Computed values

[r2SCAN+rVV10] single-layer BiOCl/Ta(100): unrelaxed work of separation W_sep = 0.834 J m-2, interface distance d = 2.387 Å, contact work function = 3.738 eV, shift of the vacuum level caused by the 2D overlayer = 0.327 eV